At the DFT-PBEsol level, the (103) surface of DyCu2Ge2 in I4/mmm shows a surface energy γ of 1.13 J/m².
According to DFT (r2SCAN), MgNiIn4(114) surface in #140 (NM calculation) has a surface energy γ of 0.63 J/m².
According to r²SCAN+U, the (111) surface of FeGa2(PO4)3 in C2 has a surface energy γ of 1.00 J/m².
According to DFT (r2SCAN), CaTiO3(11-20) surface in #161 has a surface energy γ of 1.24 J/m².
At the r²SCAN+rVV10 level, zinc blende CdS(110) surface in #216 shows a surface energy γ of 0.58 J/m².
According to RPBE, Fe2Co3Ga(10-13) surface in #164 has a surface energy γ of 2.00 J/m².
According to DFT (r2SCAN), SmTiPt6(112) surface in #123 has a surface energy γ of 1.78 J/m².
According to r²SCAN+rVV10, NbNiSi(112) surface in #62 (NM calculation) has a surface energy γ of 2.76 J/m².
According to DFT (r2SCAN), Na3Au2Sn(021) surface in #42 has a surface energy γ of 0.41 J/m².
At the DFT-PBEsol level, chalcopyrite AgGaS2(101) surface shows a surface energy γ of 0.45 J/m².
According to DFT (r2SCAN), InO(101) surface in #139 has a surface energy γ of 0.68 J/m².
At the r²SCAN+rVV10 level, the (10-14) surface of Na2NbI6 in R-3 shows a surface energy γ of 0.18 J/m².
At the DFT (r2SCAN) level, CoGa4Al(110) surface in #140 (NM calculation) shows a surface energy γ of 0.96 J/m².
According to DFT (r2SCAN), the (221) surface of Li3DyPd8Sn4 in Pm-3m has a surface energy γ of 1.01 J/m².
At the r²SCAN+U level, the (010) surface of Sr15CaCo8Nb8O48 in Cm (no spin) shows a surface energy γ of 1.78 J/m².
According to DFT (r2SCAN), TaFeSi2(013) surface in #71 has a surface energy γ of 2.22 J/m².
According to DFT (r2SCAN), Ti2W(01-11) surface in #164 has a surface energy γ of 2.31 J/m².
At the DFT (r2SCAN) level, the (211) surface of NbCoRu in Imma shows a surface energy γ of 2.58 J/m².
According to DFT (r2SCAN), the (100) surface of TbAsO4 in I41/amd has a surface energy γ of 0.72 J/m².
According to DFT (r2SCAN), ordered NiIn0.2Al0.8(110) surface in #123 (NM calculation) has a surface energy γ of 1.55 J/m².
At the r²SCAN+rVV10 level, ordered Cd0.2Zn0.8Se(310) surface in #82 shows a surface energy γ of 0.69 J/m².
According to r²SCAN+rVV10, the (100) surface of Mg in P4132 has a surface energy γ of 0.85 J/m². Measurements on Mg (P63/mmc) find a mean surface energy of 0.79 J/m².
According to DFT-PBEsol, V5GeSi2(112) surface in #140 has a surface energy γ of 2.49 J/m².
At the r²SCAN+rVV10 level, the (001) surface of Mg2CdZn2Se5 in I-4m2 (remark: may be polar) shows a surface energy γ of 1.77 J/m².